Simulation summary

r2SCAN+rVV10 predicts that Cs2Au2TiTe4 (space group C222) has an isochoric specific heat at 298 K of 0.179 J/(g K).

r2SCAN+U+rVV10 predicts that VF4 (space group P21/c) has an isochoric specific heat at 298 K of 0.776 J/(g K).

r²SCAN gives Na5Nd4Si4O16F (space group I-4) an isochoric specific heat at 298 K of 0.519 J/(g K).

r²SCAN gives lead(II) perrhenate (space group P31m) an isochoric specific heat at 298 K of 0.289 J/(g K).

r2SCAN+U predicts that CoCrV4O12 (space group P1) has an isochoric specific heat at 298 K of 0.646 J/(g K).

r²SCAN gives scheelite-type calcium chromate(VI) an isochoric specific heat at 298 K of 0.700 J/(g K).

r2SCAN+rVV10 predicts that BaTm2S4 (space group Pnma) has an isochoric specific heat at 298 K of 0.269 J/(g K).

r²SCAN predicts that CsIn5S8 (space group C2/m) has an isochoric specific heat at 298 K of 0.337 J/(g K).